DFT results

| Formula | Case | Theory | Remark | Local moment on the W atom (charge +4, in its PAW sphere) [μB] | Local moment on the W atom (charge +3, in its PAW sphere) [μB] | Local moment on the W atom (charge +1, in its PAW sphere) [μB] |
|---|---|---|---|---|---|---|
| trigonal YOF | W interstitial (Wᵢ) | r²SCAN | the spin is unsure; a lower state may be missing; this charge state isn't settled | 1.43 | 0.75 | 0.81 |